* the gas-phase dissociative electron attachment e⁻ + Mg(NEt2)(OH) → Mg(NEt2) + OH⁻: B2GP-PLYP-D3(BJ)//ωB97X-D3(BJ) (remark: not checked against measurements) 0 K thermochemical limit for the reaction 2.97 eV
* NH₂ on Cl-precovered Rh(111) (6.0 Cl/nm²), slab cell with a surface area of 1.01 nm²: rev-vdW-DF2 shortest N–Rh bond length between adsorbate and surface 2.05 angstrom, maximum N-H bond length within the adsorbate 1.03 angstrom
* one Cr atom on free-standing pristine monolayer 1H-MoSe2: RPBE on r2SCAN+rVV10 geometries (remark: not checked against measurements; assumes that the spin changes freely) through-plane migration barrier across the sheet from the landing site 1.50 eV
* freestanding (011)-oriented antipolar Pbca HfO₂ thin film with a thickness of 3 cation layers, bare slab, Miller indices for a 10.0 × 5.2 × 5.0 Å cell: r2SCAN+rVV10 (remark: not checked against measurements; the film left that phase as it relaxed, and what it became depends on the search; the k-mesh can miss a band edge) two-surface average ionization energy (IE) 7.15 eV, average electron affinity (EA) of the top and bottom surfaces 2.82 eV, calculated energy gap (counting any surface states) 4.33 eV
* gas-phase reaction Ru(EtCp)Me(CO)2 + H2 → RuHMe(CO)2 + EtCpH: ωB97M(2)//PBE0-D3(BJ) (remark: not checked against measurements; far from the other functionals) ΔH_rxn at 298 K 264.7 kJ mol⁻¹
* hexagonal OZn (P6₃mc, No. 186), wurtzite, (112̄2)[1̄1̄23] shear, all other stress components relaxed: GGA-PBEsol true shear stress τ at γ = 1.4% 0.64 GPa, true shear stress τ at γ = 3.5% 1.60 GPa, true shear stress τ at γ = 7% 3.13 GPa, true shear stress τ at γ = 10.5% 4.54 GPa, true shear stress τ at γ = 14% 5.76 GPa, true shear stress τ at γ = 17.5% 6.72 GPa
* cubic In₂O₃, complex formed by a hafnium substitutional on indium and interstitial oxygen, charge +1, on the In site with 6 O at 2.13 to 2.23 Å, atom: Hf with 7 O at 2.08 to 2.19 Å, part of the defect: r2SCAN meta-GGA net Bader charge on Hf in the ground state 2.62 e
* clean CoSi₂(111) with the surface stacking sequence Si/Co/Si, surface Co atom (bonded to H and 7 Si; 0.6 Å below the adsorbate-free surface's top heavy atom) beside reacted B2H6 (split into B2H5 (on Co and Si) and H (on Co)), 0.91 nm⁻² coverage: r2SCAN on r2SCAN+rVV10 geometries (remark: other products may be lower) net Bader charge of the cobalt atom in the ground state -0.96 e, Co Bader charge (core-hole state, incl. hole charge) -0.71 e
* 8-cation-layer unsupported (100) slab of anatase TiO₂ (space group I41/amd), 2×1 periodicity, 4 × (oxygen exchanged for NH) on each of the two faces per 72 Å² cell: r2SCAN+rVV10 (remark: not checked against measurements; sensitive to the arrangement of H) absolute vacuum-level difference between the two surfaces 0.00 eV, change in ionization potential relative to the bare film (from the bulk VBM, averaged over both surfaces) -0.76 eV
* a 2-atom Cu cluster on Cu(111), lowest form found, unreacted with the surface: r2SCAN+rVV10 (remark: this method missed its lab check) Eb/n relative to isolated adatoms (positive = attractive) 0.12 eV, binding energy of one atom to the rest of the adsorbed cluster, relative to an isolated adatom (positive if bound) 0.23 eV, E_form per atom (vs. bulk metal) 0.83 eV, binding energy per atom relative to free atoms (positive = bound) 3.30 eV
* Ir(Me-amd)(CO)2 adsorbed on Ir(111), Me-amd: N,N'-dimethylacetamidinate: r2SCAN+rVV10//rev-vdW-DF2 (remark: the same calculation in rev-vdW-DF2 missed its lab check) chemisorption or physisorption energy (negative if bound) -3.96 eV, formation energy referenced to solid Ir and gas-phase CH₄, NH₃, H₂O and H₂ 6.38 eV
* Σ15 (5-12)[11-2] symmetric tilt grain boundary in fcc Al: r2SCAN meta-GGA (remark: this method missed its lab check) γGB 0.623 J/m2, area-normalized excess volume 0.47 angstrom
* a-InGaZnO₄ at a low density of 4.75 g/cm³, O atom (bonded to 3 Ga at 1.87 to 1.90 Å), melt-quench model no. 6, without defects: HSE06 on r2SCAN geometries (remark: such values missed their lab check; a learned potential made the glass) C_Q(¹⁷O) 6.03 MHz
* amorphous SiO₂ with 4.1×10¹⁴ OH/cm², reaction O-H* + HfCp(NMe2)3 → O-Hf(C5H5)(NMe2)2* + HNMe2 (HfCp(NMe2)3 = (cyclopentadienyl)tris(dimethylamido)hafnium) at a full inhibitor layer of methanesulfonic acid (bound by MeSO3H + OH* → CH3SO3* + H2O; 3.4 per nm²), less one molecule per cell,, lateral cell area 1.45 nm², under 10 Pa of gas: transition-state theory on r2SCAN+rVV10 (remark: not checked against measurements; an unconfirmed saddle; one patch of a glass that a learned potential made; the slab has a lower form; with estimated vibrations) Arrhenius activation energy of the reaction from the adsorbed state at 250 °C 0.52 eV, base-10 logarithm of the Arrhenius A factor for reaction from the adsorbed precursor state in s⁻¹ at 250 °C 9.3, log10(k/s⁻¹) from the adsorbed state at 250 °C 4.3, log10 of the probability of reaction per gas-surface collision at 250 °C -8.6
* Si-O bond cleavage in Si(OH)₃-OH by HF in aqueous solution, no further explicit waters, etchant at 1 mol/L, associative path: LC-ωPBE-D3(BJ)/SMD//B3LYP-D4 (remark: this method missed its lab check) ΔG‡(25 °C, largest rise from reactants or any earlier minimum) 96.1 kJ mol⁻¹, log10 of the Eyring rate constant per bond (s⁻¹) at 25 °C and 1 M etchant -4.0
* CHCHCHC adsorbate on (021)-oriented C49 TiSi₂ terminated by its Si plane (lattice constants a < c < b): rev-vdW-DF2 shortest C–Si bond length between adsorbate and surface 1.87 angstrom, shortest C–Ti bond length between adsorbate and surface 2.31 angstrom, longest carbon-carbon bond length in the adsorbate 1.46 angstrom, maximum C-H bond length within the adsorbate 1.11 angstrom